| Formula | Case | Method | Remark | Result |
|---|---|---|---|---|
| InGaZnO4 (amorphous) | reaction Zn-O + H2O → Zn-OH + H-O of one molecule with one Zn-O bond, single site picked for low TS energy, d(Zn–O) = 1.97 Å, attacked Zn coordination 4 O, leaving O coordination 2 Zn + 2 In, angles to the bond at that O = 84°, 113°, 166° | PBE0-D3(BJ) on r2SCAN+rVV10 geometries | the same calculation in r2SCAN+rVV10 missed its lab check on reaction energies; a learned potential made the glass; other bonds change too; the search is unsure in glasses with a metal; the attacked bond doesn't fully break | overall reaction energy from the free gas molecule and guest-free glass to the product (negative if downhill) -0.33 eV |
| OH-terminated amorphous SiO2 (4.1 groups/nm²) bearing O-Ru(PhEt)(Et-chd·H)* formed from Ru(PhEt)(Et-chd) and O-H* | reaction Ru(PhEt)(Et-chd·H)* + H2 → Ru(Et-chd·H)(H2)* + PhEt, 1.45 nm² periodic slab, gas held at 10 Pa | transition-state theory on optB88-vdW//r2SCAN+rVV10 | not checked against measurements; a lower path may exist; from a constrained structure, not a true saddle; one patch of a glass that a learned potential made; the precursor's own reaction is doubtful; the slab has a lower form; with estimated vibrations | log10 of the site-normalised net rate (s⁻¹) at 150 °C, parallel reactions not considered -21.0; log10 of the site-normalised net rate (s⁻¹) at 250 °C, parallel reactions not considered -16.3; log10 of the site-normalised net rate (s⁻¹) at 350 °C, parallel reactions not considered -13.1; log10 of the site-normalised net rate (s⁻¹) at 450 °C, parallel reactions not considered -10.8 |